## initially adsorbate-free 4H-SiC(11-20) bearing 7.5 adsorbed HCl per nm², surface area of 1.07 nm² per cell
r2SCAN+rVV10 results
number of broken back bonds per cell: 0